At the LAK on r2SCAN geometries level, an O atom (bonded to 1 In and 2 Ga; 3.27 Å from the defect) at an O vacancy (charge 0; the missing O was bonded to 1 In, 1 Ga and 2 Zn; nearest metals Zn at 1.7 Å, Ga at 1.8 Å, Zn at 2.3 Å, In at 2.4 Å and Zn at 2.9 Å) in a-InGaZnO4 cooled at a rate of 3 × 10¹² K/s (remark: such values missed their lab check; a learned potential made the glass) shows a ¹⁷O C_Q of 3.82 MHz.